β-silicon nitride, C-for-Si substitution neighboring a C-for-Si substitution, charge +1, spin 1/2, about Cs symmetry, nucleus: Si with 4 N at 1.73 to 1.79 Å, 1.79 Å from the atom with the most spin
functional: PBEsol on HSE06 geometries
spin-up minus spin-down electron count in the atom's Voronoi cell: 0.007 electrons

3C-silicon carbide (F-43m, no. 216), interstitial N atom, 3C polytype, charge +2, spin 1/2, about C2v symmetry, nucleus: Si with 4 C at 1.84 to 1.89 Å, 2.65 Å from the atom with the most spin, mean of 2 alike
functional: r²SCAN on HSE06 geometries
spin-up minus spin-down electron count in the atom's Voronoi cell: 0.058 electrons

sinoite (disilicon dinitride oxide), Sn-for-Si substitution, charge -1, spin 1/2, about C1 symmetry, nucleus: Si with 1 O at 1.62 Å and 3 N at 1.72 to 1.75 Å, 3.02 Å from the atom with the most spin
functional: DD-PBE0 on HSE06 geometries
remark: this charge is never the stable one
spin-up minus spin-down electron count in the atom's Voronoi cell: 0.004 electrons

α-quartz silicon dioxide, C-for-O substitution neighboring a C-for-O substitution, charge -1, spin 1/2, about C1 symmetry, nucleus: Si with 3 O at 1.63 to 1.66 Å and 1 C at 1.81 Å, 1.81 Å from the atom with the most spin
functional: HSE
spin-up minus spin-down electron count in the atom's Voronoi cell: 0.046 electrons
spin-up minus spin-down s occupation in the atom's PAW sphere: -0.001 electrons
local p-channel spin population (PAW-sphere projection): 0.008 electrons
d-projected spin magnetization within the atom's PAW sphere: 0.013 electrons

diamond cubic Si (Fd-3m), Cu on Si's site, charge -2, spin 1/2, about Cs symmetry, nucleus: Si with 4 Si at 2.34 to 2.36 Å, 5.81 Å from the atom with the most spin
functional: DD-PBE0 on HSE06 geometries
spin-up minus spin-down electron count in the atom's Voronoi cell: 0.014 electrons

monoclinic zirconium oxide (P21/c, no. 14), N-for-O substitution neighboring an interstitial H atom, charge -1, spin 1/2, on the O site with 3 Zr at a mean 2.09 Å, about C1 symmetry, nucleus: Zr with 7 O at 2.03 to 2.30 Å, 3.97 Å from the atom with the most spin
functional: DD-PBE0 on HSE06 geometries
remark: this charge is never the stable one
spin-up minus spin-down electron count in the atom's Voronoi cell: 0.027 electrons

corundum (aluminium oxide), Si-for-Al substitution neighboring an Al-site vacancy, charge -1, spin 1/2, about C1 symmetry, nucleus: Si with 6 O at 1.75 to 1.88 Å, part of the defect, 5.48 Å from the atom with the most spin
functional: DD-PBE0 on HSE06 geometries
spin-up minus spin-down electron count in the atom's Voronoi cell: 0.000 electrons

monoclinic HfO2 (P21/c), Zr on Hf's site, charge -1, spin 1/2, about C1 symmetry, nucleus: Hf with 7 O at 2.05 to 2.25 Å, 5.77 Å from the atom with the most spin
functional: DD-PBE0 on HSE06 geometries
spin-up minus spin-down electron count in the atom's Voronoi cell: 0.005 electrons

zircon-type hafnium orthosilicate, O-site vacancy, charge +1, spin 1/2, about Cs symmetry, nucleus: Si with 3 O at 1.61 Å, with the most spin
functional: PBEsol on HSE06 geometries
remark: this charge is never the stable one
spin-up minus spin-down electron count in the atom's Voronoi cell: 0.492 electrons

rutile stannic oxide, Sn-site vacancy, charge -3, spin 1/2, about C1 symmetry, nucleus: Sn with 6 O at 2.06 to 2.07 Å, 3.56 Å from the atom with the most spin
functional: DD-PBE0 on HSE06 geometries
spin-up minus spin-down electron count in the atom's Voronoi cell: -0.001 electrons

zinc blende indium(III) phosphide (F-43m, no. 216), In-site vacancy, charge -2, spin 1/2, about C3v symmetry, nucleus: P with 3 In at 2.56 Å, with the most spin
functional: r²SCAN on HSE06 geometries
spin-up minus spin-down electron count in the atom's Voronoi cell: 0.705 electrons

zinc-blende GaP (F-43m), vacancy of P, charge -2, spin 1/2, about C2 symmetry, nucleus: P with 4 Ga at 2.36 to 2.39 Å, 6.39 Å from the atom with the most spin, mean of 2 alike
functional: r²SCAN on HSE06 geometries
remark: this charge is never the stable one
spin-up minus spin-down electron count in the atom's Voronoi cell: 0.015 electrons